PBEsol run on hexagonal Li₃Ba₃SbBi₂ (space group P6̄2m) finished: Debye temperature derived from elastic moduli = 184.6 K
r²SCAN run on monoclinic Y₂ZnSi (space group C2/m) finished: Debye temperature derived from elastic moduli = 313.9 K
PBEsol run on orthorhombic Ti₂TaGe₆ (space group C222) finished: Debye temperature derived from elastic moduli = 475.5 K
SevenNet-0 (machine-learned potential) run on orthorhombic Ga₅PAs₃Sb (space group Imm2) finished: Debye temperature derived from elastic moduli = 250.9 K
PBEsol run on monoclinic Mg₂La₈In (space group C2/m) finished: Debye temperature derived from elastic moduli = 163.8 K
r²SCAN run on monoclinic Ta₄Se₃S₃ (space group Pm) finished: Debye temperature derived from elastic moduli = 289.8 K
r²SCAN run on orthorhombic BaAl₂S₄ (barium thioaluminate) (space group Cccm) finished: Debye temperature derived from elastic moduli = 298.1 K
PBEsol run on monoclinic TiIrAu (space group C2/m) finished: Debye temperature derived from elastic moduli = 281.1 K
MACE-MPA-0 (machine-learned potential) run on monoclinic C₈N₄H₂₄BrCl (space group P2₁) finished: Debye temperature derived from elastic moduli = 241.2 K
r²SCAN run on tetragonal HfZr₂SnO₈ (space group P4̄2m) finished: Debye temperature derived from elastic moduli = 384.4 K
r²SCAN run on monoclinic CsKCdPbO₄ (space group P2/m) finished: Debye temperature derived from elastic moduli = 285.0 K
PBEsol run on orthorhombic VW₂GeSi₅ (space group Fmm2) finished: Debye temperature derived from elastic moduli = 607.0 K
PBEsol run on orthorhombic ScFe₂SiC (space group Cmcm) finished: Debye temperature derived from elastic moduli = 583.0 K
PET-OMat-S (machine-learned potential) run on monoclinic Fe₂Co₃Pd₂ (space group C2/m) finished: Debye temperature derived from elastic moduli = 314.9 K
PET-MAD-S 1.6 (machine-learned potential) run on Sc4CS3 (space group Cmmm) finished: Debye temperature derived from elastic moduli = 593.7 K
PET-OMat-S+D3(BJ) (machine-learned potential) run on CsRbAgP (space group Ama2) finished: Debye temperature derived from elastic moduli = 148.2 K
PET-OMat-S (machine-learned potential) run on monoclinic AgAlSTe (space group Cc) finished: Debye temperature derived from elastic moduli = 225.2 K
PBEsol run on tetragonal MgAg₂Cu (space group I4/mmm) finished: Debye temperature derived from elastic moduli = 272.0 K
PET-OMat-S (machine-learned potential) run on orthorhombic SrPdGa₄ (space group Cmcm) finished: Debye temperature derived from elastic moduli = 244.9 K
PBEsol run on Hf3Cu (space group P4/mmm) finished: Debye temperature derived from elastic moduli = 252.9 K
MACE-MPA-0 (machine-learned potential) run on orthorhombic Ca₂SnS₂O₂ (space group Pbam) finished: Debye temperature derived from elastic moduli = 342.7 K
r²SCAN run on monoclinic LaGaTeS (space group Pm) finished: Debye temperature derived from elastic moduli = 244.9 K
PET-OMAD-S (machine-learned potential) run on monoclinic Mg₄ZnS₃Se₂ (space group Cm) finished: Debye temperature derived from elastic moduli = 286.7 K
PBEsol run on Cs2TlAs (space group Amm2) finished: Debye temperature derived from elastic moduli = 88.56 K
PBEsol run on tetragonal Ba₂LaAu (space group P4mm) finished: Debye temperature derived from elastic moduli = 125.9 K
PET-OMat-S (machine-learned potential) run on monoclinic CdIn₂SnAsP₃ (space group Cm) finished: Debye temperature derived from elastic moduli = 273.7 K
r²SCAN run on orthorhombic Sr₂Ni₄Mg₅Zn (space group Cmmm) finished: Debye temperature derived from elastic moduli = 322.2 K
PET-OMat-S (machine-learned potential) run on orthorhombic Ca₂SiTe₄ (space group Cmmm) finished: Debye temperature derived from elastic moduli = 194.5 K
PET-OMat-S (machine-learned potential) run on orthorhombic BeHg₃S₄ (space group Amm2) finished: Debye temperature derived from elastic moduli = 196.9 K
PBEsol run on monoclinic Y₂IrNi (space group P2₁/m) finished: Debye temperature derived from elastic moduli = 246.8 K
PET-OMat-S (machine-learned potential) run on La2Cu3Pd3Al (space group P1) finished: Debye temperature derived from elastic moduli = 214.9 K
r²SCAN run on monoclinic SrHBr₂ (space group Pm) finished: Debye temperature derived from elastic moduli = 191.2 K